First-principles data

According to SevenNet-0 (machine-learned potential), Mn₃TiNb₂P₆ [P3̄1m, no. 162] has a highest zone-center phonon frequency of the computed cell of 303.3 cm^-1 and a mixing enthalpy with respect to P3̄m1 MnTiP₂ and P3̄m1 MnNbP₂ of 2.142 meV/atom.